{"compound": "Ti6FeCo", "space_group": "C2/m", "method": "vdW-DF", "remark": "doubtful: it includes the strain energy of another functional's geometry", "enthalpy of mixing ΔH_mix from the Immm end members Ti3Fe and Ti3Co [meV per atom]": 2.830}